Q: What does SOGGA11 give for tetragonal tin carbide [P4_2/mnm, No. 136] (remark: doubtful)?
A: The low-frequency dielectric constant is 13.9.